First-principles data

gallium selenide (GaSe), ultrathin sheet | rSCAN (remark: without LO-TO splitting) | highest-frequency Γ mode without LO–TO splitting: 315 cm⁻¹
Ga4N3F3 (space group C2) | SevenNet-0 (machine-learned potential) (remark: without LO-TO splitting) | highest-frequency Γ mode without LO–TO splitting: 678 cm⁻¹